DFT results

According to HISS, a Cu atom occupying a Hf lattice site (CuHf) in monoclinic hafnium dioxide (net spin 2 μB at charge +1 and 1 μB at charge 0) (remark: the same atoms are lower as another defect; the spin is unsure; such values missed their lab check) has an emission linewidth at 0 K for electron capture by the +1 charge state of 0.49 eV.